Computed values

Q: What does LAK on r2SCAN+rVV10 geometries give for 2H-MoS$_{2}$ (P63/mmc) substitutionally doped with osmium to 7.7×10²⁰ cm⁻³ (4.17% of the molybdenum sites) (bulk, neutral dopants in a periodic supercell, pristine r2SCAN+rVV10 lattice constants, C2v site symmetry, SOC neglected) (remark: not checked against measurements)?
A: The shift on doping of the fourth-lowest level into which the conduction band edge splits is 0.258 eV and the spectral weight of the fourth-lowest level into which the conduction band edge splits is 8 %.